DFT results

Sc9Ni5Ge8 (Immm)
functional: r2SCAN
energy of formation: -0.82 eV/atom